formula; symmetry; functional; total-energy difference E − E(ordered I212121) [meV atom⁻¹]
Cd2SSe; C2; DFT-r2SCAN; 0.593